Task: estimate the r2SCAN+rVV10 result for iodoethane adsorbed on OH-terminated amorphous HfO2 (6.7 OH nm⁻²) (1.19 nm² cell) (remark: one patch of a glass that a learned potential made).
Answer: closest I···Hf contact, I of the molecule to Hf of the surface 3.53 Å and Q_Bader(adsorbate) 0.03 e